According to r²SCAN, CsCl-type CsBr (Pm-3m, no. 221) has a volume of 40.5 Å3/atom.
According to HISS, Rb2In2PbSn (P4mm, no. 99) has a calculated bandgap of 0.00 eV.
According to DSH, ZrHf2SSe5 (P3m1, no. 156) (1 GPa) has a calculated bandgap of 1.10 eV.
According to HSE, In2SbBi (I-42d, no. 122) has a volume of 36.7 Å3/atom.
According to SevenNet-l3i5 (machine-learned potential), Sc3CuO (Pm-3m, no. 221) has a K0 of 89 GPa.
At the SCAN+rVV10 level, Mo3SnS7Te (P3m1, no. 156) shows a volume of 19.9 Å3/atom.
According to r²SCAN, MgZn5S6 (P3m1, no. 156) has a volume of 20.1 Å3/atom.
According to r²SCAN, Hf2ZrTa3Fe6 (Cmmm) has a formation energy of -0.07 eV atom⁻¹.
Experimentally, GeS (amorphous) has a density of 3.31 g/cm³. According to rVV10, GeS (Pmn2_1, no. 31) has a density ρ of 3.921 g/cm³, an average nearest-neighbour interatomic distance of 2.524 Å, an a of 3.862 Å, a unit-cell parameter b of 4.067 Å, a unit-cell parameter c of 5.647 Å and a mean distance d_avg of the 3 nearest atoms from the S site of 2.559 Å.
At the WC level, Si5C (P-6m2) (-3% uniaxial strain along [1-100], other dimensions held) shows a calculated bandgap of 0.00 eV.
At the GGA-PBEsol level, Na2YSbTe4 (P2/m, no. 10) shows an aggregate shear-wave velocity VS of 1.881 km/s and an elastic-constant Debye temperature TD of 198.4 K.
At the r2SCAN-L level, SnSi3 (Cm, no. 8) (-1.5% isotropic strain within the (001) plane) shows a calculated bandgap of 0.41 eV.
At the GGA-PBEsol level, TaMo3CN (Imm2, no. 44) shows a D(E) averaged from about 0.2 eV below to about 0.2 eV above EF of 0.404 states/eV per atom, a Hill-averaged shear modulus GH of 166.7 GPa, a Young's modulus E in the Hill approximation of 419.9 GPa, a direction-averaged Drude plasma frequency of 3.908 eV, a ρ0λ averaged over transport directions of 14.66 10⁻¹⁶ Ω m² and a Poisson's ratio from the Hill-averaged bulk and shear moduli of 0.260.
According to r²SCAN, KAgO2 (C2/c, no. 15) (+1.5% isotropic strain within the (001) plane) (remark: without LO-TO splitting) has a highest Γ-point phonon frequency of 595 cm⁻¹.
At the r²SCAN level, Mg4ZnO5 (R-3m, no. 166) (-1.6% isotropic strain within the (0001) plane) shows an a of 2.932 Å, a unit-cell parameter c of 36.71 Å, a density ρ of 4.423 g/cm³, an average nearest-neighbour interatomic distance of 2.082 Å, a shortest bond length from Mg to its first coordination sphere of 2.070 Å and a longest center-to-vertex distance in the Mg coordination polyhedron of 2.085 Å.
According to r²SCAN, Ca2HgF6 (Immm) (+1.2% biaxial strain in the (001) plane) has a calculated bandgap of 3.72 eV.
At the GGA-PBEsol level, Ag2Cd2I3Cl3 (Cm) shows an average distance from Cl to its 3 nearest neighbors of 2.653 Å and an average distance from I to its 3 nearest neighbors of 2.851 Å.
According to r²SCAN, PtSTe (F-43m) has a lowest ω_opt(Γ) (< 0 if imaginary) of 67.57 cm⁻¹.
According to GGA-PBEsol, ZrTiBSe (P-6m2) (on the lattice of ZrTiCSe) has a D(E) averaged from about 0.2 eV below to about 0.2 eV above EF of 0.517 states/eV per atom.
At the HSE level, InBiTa2O8 (P-1, no. 2) shows a volume of 12.7 Å3/atom.
According to r2SCAN+SOC, HfNb2Si2C5 (R3m, no. 160) has a volume of 13.0 Å3/atom.
At the DFT-LDA level, Zr2N2O (I4/mmm, no. 139) (remark: doubtful) shows a directional harmonic mean hole mass ⟨1/mh*⟩⁻¹ of 0.739 m_0.
At the r²SCAN level, Ba2N2Cl (C2/c, no. 15) shows a D(E) averaged from about 0.2 eV below to about 0.2 eV above EF of 0.446 states/eV per atom.
At the r²SCAN level, Zr4SiGe3Te2Se2 (Fmm2, no. 42) shows a highest Gamma-point phonon wavenumber of the calculated cell of 306.3 cm⁻¹ and a mixing enthalpy with respect to P4mm Zr2Si2TeSe and P4mm Zr2Ge2TeSe of 2.786 meV atom⁻¹.
According to DD-r2SCANH, Cd2CuInS4 (I-42m, no. 121) (constrained to the Mg2CuInS4 lattice) has a calculated min. direct gap of 1.730 eV.
According to BEEF-vdW, ZnBiI (Cmcm) (+1.6% uniaxial strain along [001]) has a volume of 40.7 Å3/atom.
According to r2SCAN+rVV10, WRh2Al (P4/mmm, no. 123) has a volume of 13.8 Å3/atom.
According to r²SCAN, CdSiPBi (I2_12_12_1, no. 24) has a volume of 26.7 Å3/atom.
According to MS-PBEl, Ca2GaSn (Amm2, no. 38) (remark: doubtful: it includes the strain energy of another functional's geometry) has a formation energy of -0.59 eV atom⁻¹.
According to optB88-vdW, Ni7Zn (Fm-3m, no. 225) has a net magnetization of 0.38 μB per atom.
At the r²SCAN level, LuVN2 (P6_3/mmc, no. 194) (remark: without LO-TO splitting) shows a highest Γ-point phonon frequency of 712 cm⁻¹.
According to r2SCAN-L, Hf3B4 (Immm) has a D(E) averaged from about 0.2 eV below to about 0.2 eV above EF of 0.311 states/eV per atom.